DFT results

Crystal & Space group & Method & Near-Fermi-level density of states (DOS, window half-width ≈ 0.2 eV) [states/eV per atom] \\
\hline
Ac4CoCl5 & Immm & vdW-DF2 & 0.414 \\